{"formula": "otherwise H-covered Si(001)-2×1", "case": "reaction SiH2Br2(g) → SiH2Br* + Br* (dissociative adsorption) at the two atoms of one dimer (bare Si and bare Si), 2.36 nm² cell", "xc": "r2SCAN+rVV10", "remark": "its k-points omit Γ, so the gap may be too wide", "highest occupied level of the slab relative to the vacuum level before the reaction [eV]": -5.15, "vacuum-aligned lowest empty level of the slab before the surface reaction [eV]": -3.98}
{"formula": "(101) face of α-cristobalite (SiO2) bearing 4.9 single silanols (≡Si–OH) per square nanometre", "case": "reaction O-H* + BMe3 → O-BMe2* + CH4 (first ligand exchange), simulation cell of area 1.63 nm²", "xc": "r2SCAN+rVV10", "vacuum-aligned highest occupied eigenvalue of the slab in the final state without any gas-phase product [eV]": -7.44, "vacuum-referenced LUMO level of the slab after the step and desorption of any gaseous product [eV]": -1.46, "Δμ_⊥ per cell after the step vs. the surface before it (positive outward, any gas product removed) [e Å]": 0.11}